DFT results

C4 Hf2 Nb1 Ti1 in C2/m, No. 12, -1.6% biaxial strain in the (100) plane / PBEsol / density of states within about 0.2 eV of the Fermi energy 0.227 states/eV per atom / E(ε) − E(0) 10.78 meV/atom / half-trace of the in-plane stress tensor (compression negative) -9.757 GPa
Co1 Ru1 in Cmmm, No. 65, at 6 GPa / PBE / density of states within about 0.2 eV of the Fermi energy 1.536 states/eV per atom / mean carrier speed at the Fermi energy 3.436 10⁵ m/s / spin polarization near the Fermi level -17.13 % / maximum spin magnetic moment on a single atom 1.561 μB
Al1 Cl2 Fe1 O2, two-dimensional structure / revPBE (remark: not the ground state) / density of states within about 0.2 eV of the Fermi energy 0.249 states/eV per atom / spin polarization near the Fermi level -12.77 % / maximum spin magnetic moment on a single atom 3.615 μB
Li2 Sn1 in Fm-3m, No. 225 / LAK / density of states within about 0.2 eV of the Fermi energy 0.644 states/eV per atom / mean carrier speed at the Fermi energy 6.689 10⁵ m/s / isotropically averaged Drude plasma energy 5.709 eV / directionally averaged resistivity–mean free path product 10.76 10⁻¹⁶ Ω m²
As3 Cd4 Rb1 in R-3m, No. 166, +1% biaxial strain in the (0001) plane / PBE (remark: doubtful) / density of states within about 0.2 eV of the Fermi energy 0.039 states/eV per atom
Pd2 Si4 W3 in C2/m, No. 12 / PBE / density of states within about 0.2 eV of the Fermi energy 0.583 states/eV per atom
B2 NiMn in Pm-3m / PBE / density of states within about 0.2 eV of the Fermi energy 0.763 states/eV per atom / mean carrier speed at the Fermi energy 3.246 10⁵ m/s / spin polarization near the Fermi level -63.63 % / maximum spin magnetic moment on a single atom 3.503 μB
NbW in R-3m / MS2 / density of states within about 0.2 eV of the Fermi energy 1.137 states/eV per atom / mean carrier speed at the Fermi energy 4.919 10⁵ m/s
N4 Ta1 Ti1 W2 in P3m1, No. 156, at 1.5 GPa / PBE / density of states within about 0.2 eV of the Fermi energy 0.497 states/eV per atom
C5 Si4 Ta1 in P3m1, No. 156 / PBEsol / density of states within about 0.2 eV of the Fermi energy 0.230 states/eV per atom
C1 Cr1 N2 Ti2 in P3m1, No. 156 / PBE / density of states within about 0.2 eV of the Fermi energy 0.391 states/eV per atom / spin polarization near the Fermi level -5.03 % / maximum spin magnetic moment on a single atom 2.085 μB / isotropically averaged Drude plasma energy 3.878 eV / basal-plane Drude plasma energy ħω_p 4.051 eV / unscreened plasma frequency along c 3.508 eV
Bi2 Cr1 V1 in P-3m1, No. 164 / PBE / density of states within about 0.2 eV of the Fermi energy 0.781 states/eV per atom / spin polarization near the Fermi level 64.35 % / maximum spin magnetic moment on a single atom 3.061 μB
ordered Hf0.6Zr0.4C in R-3m, No. 166, +1.8% shear strain between [0001] and [1-100] / r2SCAN / density of states within about 0.2 eV of the Fermi energy 0.124 states/eV per atom
As1 Cd2 F1 in R3m, No. 160, at 2 GPa / PBE (remark: doubtful) / density of states within about 0.2 eV of the Fermi energy 0.030 states/eV per atom
Nb1 O6 Sr2 Ti1 in P4/mmm, No. 123, -3% biaxial strain in the (001) plane / LDA / density of states within about 0.2 eV of the Fermi energy 0.197 states/eV per atom
KTiPI in R3m / r2SCAN / density of states within about 0.2 eV of the Fermi energy 0.376 states/eV per atom / mean carrier speed at the Fermi energy 1.311 10⁵ m/s / spin polarization near the Fermi level 99.95 % / maximum spin magnetic moment on a single atom 0.769 μB